DFT results

ruthenium zirconium niobium nitride RuZrNbN$_2$ in R3m, -1% [0001] uniaxial strain by optB86b-vdW -> calculated band gap 0.00 eV
barium aluminum zirconium oxide BaAl$_2$ZrO$_6$ in R$\bar{3}$ by TASK -> calculated band gap 6.18 eV
YLuC3N6 in R3, on the lattice of LuScC3N6 by HSE06 -> calculated band gap 5.00 eV
titanium vanadium chromium nitride TiVCrN$_3$ in P3m1 by WC -> calculated band gap 0.00 eV
ReMo3SSe7 in Pm by vdW-DF2 -> calculated band gap 0.00 eV
copper mercury indium selenide Cu$_2$HgIn$_2$Se$_5$ in Cm by HSE06 -> calculated band gap 0.40 eV
BeAs2 in C2/c by TM -> calculated band gap 0.46 eV
In$_6$P$_3$AsSb$_2$ in P3m1, +2% [0001] uniaxial strain by HSE06 -> calculated band gap 0.00 eV